Calculated properties

Hf4GeC2Bi (P-6m2) | HSE | DOS within ~0.2 eV of E_F: 0.353 states/eV per atom
MoBe12 (I4/mmm), neutral V_Be center (12-fold site), supercell size: 52 atoms, chemical potential limit: Mo-rich | GGA-PBEsol | defect formation enthalpy ΔH_f: 1.7 eV
ScCl2Br (C2/m) | rev-vdW-DF2 | B_0: 17 GPa
Bi2SnGa2 (I4/mmm), (101) slab, 3.7-Å-thick slab | HSE | WF: 4.4 eV
In4NAs2Sb (R3m), neutral In vacancy (next to 3 As and 1 Sb), 32-atom cell, from the pure elements | MACE-MPA-0 (machine-learned potential) | defect formation enthalpy ΔH_f: 1.7 eV
GaZr2Y (Cmcm), (010) slab, 10.3-Å-thick slab | r²SCAN | WF: 3.0 eV
hexagonal lithium antimonide (P63/mmc) | LDA | theoretical largest energy gap near the Fermi level: 0.488 eV | theoretical highest occupied to lowest unoccupied eigenvalue gap: 0.488 eV; vs observed: band gap = 1.0 eV (hexagonal, n-type)
IrFeTi2 (Fm-3m) | GGA-PBEsol | theoretical E_g: 0.0 eV
NbRu5NiAl5 (I-4m2), neutral Al vacancy (site 2 of 3), 24-atom cell, from the pure elements | optB86b-vdW (remark: doubtful: it includes the strain energy of another functional's geometry) | defect formation enthalpy ΔH_f: 3.8 eV
In6P2As3Sb (P2/m), neutral V_As center (site 1 of 2), 24-atom supercell | r²SCAN | DOS within ~0.4 eV of E_F: 0.354 states/eV per atom
Ta2VC2, (11-20) film, about 9 Å thick (on the ordered crystal's own axes) | GGA-PBEsol | DOS within ~0.2 eV of E_F: 0.616 states/eV per atom
AuCs5As2 (R-3m), (11-20) slab, 15.3-Å-thick slab | HSE12 | theoretical E_g: 0.7 eV
CuNi3Fe2 (P4/mmm) | GAM | total magnetic moment per atom: 1.2 μB/atom
ordered Hf0.5Ti0.5TaGe (I4mm), (100) slab, 3.8-Å-thick slab | HSE | WF: 3.9 eV
Hf2S (dihafnium sulfide) (P63/mmc), (10-11) slab, 5.6-Å-thick slab | GGA-PBEsol | WF: 4.1 eV
MoW2Ta2 (R-3m), substitutional vanadium on the W site, 1 of 14 replaced | r²SCAN | lattice parameter along the a axis: 4.548 angstrom | c: 13.78 angstrom | average of the 8 shortest interatomic distances from the doping site: 2.761 angstrom | relative change in volume per atom: -0.365 %